| formula | symmetry | functional | result |
|---|---|---|---|
| Ba7Ga4Sb9 | Pmmn | r²SCAN+rVV10 | first-neighbor distance r(Ga–Sb) 2.62 Å; first-neighbor distance r(Ba–Ga) 3.32 Å; first-neighbor distance r(Ba–Sb) 3.33 Å |
| La$_2$Ni$_3$Ir | R-3m, rhombohedral | r2SCAN | closest Ni–Ni contact distance 2.59 Å; first-neighbor distance r(Ni–Ir) 2.64 Å; first-neighbor distance r(La–Ir) 3.05 Å |
| Li$_5$AlS$_4$ | Pmmn, orthorhombic | r2SCAN | first-neighbor distance r(Al–S) 2.25 Å; first-neighbor distance r(Li–S) 2.43 Å |
| Co$_2$RuGa$_4$ | I4/mmm, tetragonal | r2SCAN | first-neighbor distance r(Co–Ga) 2.50 Å; first-neighbor distance r(Ru–Ga) 2.50 Å |
| Na$_2$Cr$_2$TiS$_6$ | C2/m, monoclinic | r2SCAN | first-neighbor distance r(Cr–S) 2.42 Å; first-neighbor distance r(Ti–S) 2.44 Å; first-neighbor distance r(Na–S) 2.83 Å |
| Fe$_3$Ni$_3$Pt$_2$ | Pmmm, orthorhombic | r2SCAN | first-neighbor distance r(Fe–Ni) 2.58 Å; first-neighbor distance r(Ni–Pt) 2.58 Å |
| Rb$_2$LiCrI$_6$ | C2/m, monoclinic | r²SCAN+U+rVV10 | first-neighbor distance r(Cr–I) 2.76 Å; first-neighbor distance r(Li–I) 2.91 Å; first-neighbor distance r(Rb–I) 3.71 Å |
| CuAl | C2/m, monoclinic | r2SCAN | first-neighbor distance r(Cu–Al) 2.56 Å |
| La4SnAs2Te | P2/m | r²SCAN+rVV10 | first-neighbor distance r(La–As) 3.07 Å; first-neighbor distance r(La–Sn) 3.23 Å; first-neighbor distance r(La–Te) 3.26 Å |
| Y$_{12}$Co$_6$In | Im-3, cubic | r2SCAN | closest Co–Co contact distance 2.17 Å; first-neighbor distance r(Y–Co) 2.73 Å; first-neighbor distance r(Y–In) 3.48 Å |
| CeNpSbN$_2$ | I4mm, tetragonal | r2SCAN | first-neighbor distance r(Np–N) 2.22 Å; first-neighbor distance r(Ce–N) 2.29 Å; first-neighbor distance r(Np–Sb) 3.48 Å |
| Ca2MgPd3Al4 | P-4m2 | r2SCAN | first-neighbor distance r(Pd–Al) 2.52 Å; first-neighbor distance r(Mg–Al) 2.69 Å; first-neighbor distance r(Ca–Pd) 3.20 Å |
| Mg$_2$HgCdS$_4$ | I-42m, tetragonal | r2SCAN | first-neighbor distance r(Mg–S) 2.45 Å; first-neighbor distance r(Cd–S) 2.54 Å; first-neighbor distance r(Hg–S) 2.57 Å |
| CaAuAl$_2$ | Cmcm, orthorhombic | r2SCAN | first-neighbor distance r(Au–Al) 2.63 Å; first-neighbor distance r(Ca–Au) 2.95 Å |
| La$_3$Co$_4$Al$_2$ | C2/m, monoclinic | r2SCAN | first-neighbor distance r(Co–Al) 2.44 Å; closest Co–Co contact distance 2.45 Å; first-neighbor distance r(La–Co) 2.74 Å |
| La2Pu2O7 | Fd-3m | r2SCAN | first-neighbor distance r(Pu–O) 2.22 Å; first-neighbor distance r(La–O) 2.41 Å |
| ZnPuF6 | Fm-3m | r2SCAN | first-neighbor distance r(Zn–F) 2.01 Å; first-neighbor distance r(Pu–F) 2.15 Å |
| AlPO$_4$ | P-1, triclinic | r2SCAN | first-neighbor distance r(P–O) 1.52 Å; first-neighbor distance r(Al–O) 1.73 Å |
| Y$_2$Co$_2$B$_2$CN | P4mm, tetragonal | r2SCAN | first-neighbor distance r(B–N) 1.48 Å; first-neighbor distance r(B–C) 1.53 Å; first-neighbor distance r(Co–B) 2.08 Å; first-neighbor distance r(Y–N) 2.38 Å; first-neighbor distance r(Y–C) 2.42 Å |
| Er5CoSb2 | Pnma | r²SCAN+rVV10 | first-neighbor distance r(Er–Co) 2.64 Å; first-neighbor distance r(Er–Sb) 3.05 Å |
| TiV$_4$Cr | P2$_1$/m, monoclinic | r2SCAN | closest V–V contact distance 2.55 Å; first-neighbor distance r(V–Cr) 2.62 Å; first-neighbor distance r(Ti–V) 2.64 Å |
| La$_{21}$Mn$_8$C$_{12}$Bi$_7$ | Fm-3m, cubic | r2SCAN | first-neighbor distance r(Mn–C) 2.00 Å; first-neighbor distance r(La–C) 2.56 Å; first-neighbor distance r(La–Bi) 3.46 Å |
| CePtAl$_2$ | Cmcm, orthorhombic | r2SCAN | first-neighbor distance r(Pt–Al) 2.54 Å; first-neighbor distance r(Ce–Pt) 3.06 Å |
| Y$_2$AgSn$_3$ | Fmmm, orthorhombic | r2SCAN | first-neighbor distance r(Ag–Sn) 2.74 Å; first-neighbor distance r(Y–Sn) 3.24 Å |